First-principles data

formula, symmetry, functional, result, experiment
VNiSi, Pnma, r2SCAN, density 6.25 g/cm³; energy above competing phases -51 meV/atom; cohesive energy 5.28 eV/atom; states at Fermi level 0.24 per eV per atom, -
SnOS, P2/m, r²SCAN+rVV10, density 5.31 g/cm³; energy above competing phases 72 meV/atom; cohesive energy 4.30 eV/atom, "SnOS (phase not stated): density = 5.31 g/cm³ (experimental, not X-ray)"
TlPd2TiO5, Cmmm, r2SCAN, energy of formation -1.49 eV per atom, -
Nb6Mn6BeSi4B, P-62m, r2SCAN, volume 13.8 Å³ per atom, -
Tm3ScS6, C2/m, r2SCAN, energy of formation -2.35 eV per atom, -
AuGaZrO4, P2/c, r2SCAN, volume 12.9 Å³ per atom, -
BiRh3S6, R-3, r²SCAN+rVV10, energy of formation -0.51 eV per atom, -
MgScZrN3, P3m1, r2SCAN, volume 11.5 Å³ per atom, -
Sm2MgSnO6, P21/c, r2SCAN, volume 12.4 Å³ per atom, -
Sc2TiCoPd8, P4/mmm, r2SCAN, density 9.58 g/cm³; energy above competing phases 9 meV/atom; cohesive energy 4.93 eV/atom; states at Fermi level 0.27 per eV per atom, -
Fe13Zr2O20, I-4, r2SCAN, bulk modulus 182 GPa, -
Ga5Ge2, C2/m, r2SCAN, volume 20.9 Å³ per atom, -